Computed values

an α-In2Se3-type monolayer of Al2Se2Te (Se-Al-Se-Al-Te from the bottom), the polar form is the one with its fourfold metal below, uniform polarization reversal at fixed lattice; DFT-PBEsol (remark: not checked against measurements; the gap closes away from the polar form, so it's sensitive to the k-mesh); forward switching barrier from the polar form: 161.47 meV per 5-atom cell; backward polarization reversal barrier from the reversed form: 82.46 meV per 5-atom cell
AlInSe₂Te monolayer of the α-In₂Se₃ structure type, stacked Se-Al-Te-In-Se upward from the bottom, polar phase with the 4-coordinated metal on the bottom, coherent switching, fixed cell; HSE06 on r2SCAN+rVV10 geometries (remark: not checked against measurements; rough at this method's coarser settings; not at this method's own saddle); forward switching barrier from the polar form: 8.77 meV per 5-atom cell